crystal & symmetry & case & functional & remark & result \\
\hline
aqueous [Fe(C6H6NO6)(H2O)2] & - & distorted octahedral, sextet, ligand bound by 1 amine N and 3 carboxyl O; ligand, in any protonation state: nitrilotriacetate & B3LYP-D4/C-PCM with no outer waters & - & highest harmonic wavenumber 3822 cm-1 \\
HCHO* dissociation to HCO* + H* on CH2CHCH2/Rh(111) with 3.0 CH2CHCH2 species/nm² & - & 1.01 nm² cell & harmonic transition-state theory on optB88-vdW//rev-vdW-DF2 & the same calculation in rev-vdW-DF2 missed its lab check on clean surfaces' barriers & log10 of the forward rate constant in s⁻¹ (200 °C) 12.4; log10 of the forward rate constant in s⁻¹ (300 °C) 12.6; log10 of the forward rate constant in s⁻¹ (400 °C) 12.7; log10 of the backward rate constant in s⁻¹ (300 °C, per site at unit coverages) 7.2 \\
Mg3CdTe4 & P-43m & Mo on Mg's site, an ordered alloy, in the growth that favours it most, with chemical potentials relative to the elements of -0.03 eV for Mo and -1.56 eV for Mg & r2SCAN+rVV10 with HSE06 band edges & an unsure finite-size correction; not checked against measurements & formation energy with Fermi level at valence band top (charge +3) 1.12 eV \\
bare Ta(110) surface & - & surface Ta atom (bonded to 10 Ta, and to Cl and W of the adsorbate; 0.1 Å above the adsorbate-free surface's top heavy atom) beside the adsorbed product of the step WCl4* → WCl3* + Cl* (earlier: WCl5 dissociates at its bond to Cl), coverage 0.81 per nm² & r2SCAN+rVV10 & the product may have lower forms & shortest bond length Ta-Ta 2.79 Å; longest bond length Ta-Ta 3.48 Å; bond length Ta-Cl (to the adsorbate) 2.64 Å; bond length Ta-W (to the adsorbate) 2.69 Å \\
cobalt interstitial in amorphous GeO2 & - & charge 0, mean over cells' lowest sites & DFT (r2SCAN) & not checked against measurements; a learned potential made the glass & solution energy (against bulk Co) 0.55 eV; solution energy (against a free Co atom) -4.08 eV \\
gaseous SiMe2(NHMe) & - & name: dimethyl(methylamido)silicon & binary-encounter-Bethe (BEB) theory on Hartree-Fock orbitals with an ωB97M-V threshold & this method missed its lab check & peak total electron-impact ionization cross section 14.6 Å² \\
TiCl4 + CH3SH → Ti(CH3S)Cl3 + HCl TS (protolysis, gas phase) & - & singlet path & ωB97X-D3(BJ) & - & H-Cl distance (forming bond) 1.45 Å; H-Cl Mayer bond order (forming bond) 0.59 \\
a-Ga-Zn-O (cation ratio Ga:Zn = 1:1) & - & O atom (neighbours Ga at 1.83 Å (which has 4 O), Ga at 1.84 Å (4 O), Zn at 1.95 Å (4 O), Zn at 2.33 Å (5 O)), defect-free, quenched sample 6, 1 eV broadening, energy scale calibrated to ZnO's measured peak & LAK with a full core hole on r2SCAN geometries & not checked against measurements; a learned potential made the glass & peak cross-section of the O K-edge absorption (1st of 3 peaks) 0.92 Mb; peak cross-section of the O K-edge absorption (2nd of 3 peaks) 1.03 Mb; peak cross-section of the O K-edge absorption (3rd of 3 peaks) 0.60 Mb \\
Si2Cl6/Pd(111), clean surface & - & coverage 0.95 per nm², reacted: split into SiCl3 (on Pd), 2 × Cl (on Pd) and SiCl (on Pd), 1 Si-Si and 2 Si-Cl bonds opened & vdW-DF2 & the same calculation in r2SCAN+rVV10 missed its lab check; other products may be lower & reactive adsorption energy from the gas (negative if exothermic) -2.42 eV \\
reactant complex of the gas-phase ligand exchange SiH(N(CH3)2)3 + Zn(C2H5)2 → SiH(CH2CH3)(N(CH3)2)2 + Zn(N(CH3)2)(C2H5) & - & singlet & ωB97M-V//ωB97X-D3(BJ) & not checked against measurements & enthalpy at 298 K relative to the separated reactants -43.4 kJ/mol \\
a-In-Zn-O (cation ratio In:Zn = 2:1) & - & O atom (neighbours In at 2.07 Å (which has 5 O), In at 2.13 Å (5 O), In at 2.15 Å (6 O)), defect-free, quenched sample 3, 1 eV broadening, energy scale calibrated to ZnO's measured peak & r2SCAN with half a core hole & such values missed their lab check; a learned potential made the glass & onset of the O K-edge absorption (where the cross-section reaches 0.25 Mb) 531.15 eV; centroid of the O K-edge absorption (over 528 to 548 eV) 538.44 eV; peak energy of the O K-edge absorption (1st of 3 peaks) 533.2 eV; peak energy of the O K-edge absorption (2nd of 3 peaks) 538.2 eV; peak energy of the O K-edge absorption (3rd of 3 peaks) 546.8 eV \\
amorphous multicomponent oxide with In, Ga and Zn cations in a mole ratio of 4:1:1 & - & O atom (bonded to 4 In; 3.62 Å from the defect) at an O vacancy (charge 0; the missing O was bonded to 4 In; nearest metals In at 2.0 Å, In at 2.1 Å, In at 2.5 Å, In at 2.7 Å and Ga at 3.4 Å) & HSE06 on r2SCAN geometries & such values missed their lab check; a learned potential made the glass & quadrupole coupling C_Q of ¹⁷O 2.42 MHz \\
zinc-blende GaAs & F-43m & Sn on Ga's site next to a vacancy of As, net spin 0 μB at charge +2 and 1 μB at charge +1 & DFT (r2SCAN) & one charge is never the lowest (negative U) & mass-weighted displacement ΔQ between the charge states (+2/+1) 5.31 amu^½ Å; largest displacement of an atom between the charge states (+2/+1) 0.56 Å \\
ZB InP & - & P-vacancy pair (P(In)–V(In)), charge -1, Cs symmetry, local vibrational mode: the 2nd highest of 10 found about its light atoms & HSE06 at r2SCAN's lattice & further local modes may be missing & harmonic wavenumber (64-site cell, one k-point) 382 cm-1 \\
orthorhombic Hf0.5Zr0.5O2(100) on amorphous SiO2 & - & O atom (bonded to 1 Si at 1.65 Å, 1 Hf at 2.08 Å and 1 Zr at 2.31 Å; 3.2 Å from the defect's centre; 0.9 Å into the orthorhombic Hf0.5Zr0.5O2 from the interface) at an O vacancy (charge +2; 1.9 Å into the amorphous SiO2 from the interface) in a stack & HSE06 ΔSCF & atoms' shifts narrowly missed their lab check; one small model of the interface; the alloy is an ordered stand-in; includes a wider rearrangement of the stack; atoms move off their sites; the defect has rebonded away from its first site & core-level O 1s binding-energy shift (relative to the mean line inside the orthorhombic Hf0.5Zr0.5O2 without the defect) 1.53 eV \\
lone Ta adatom at a square-microfaceted A step on Ni(111) & - & - & r2SCAN+rVV10 & the adatom is metastable, as it's lower once it enters or rearranges the surface & energy at the step's foot relative to the terrace -1.515 eV \\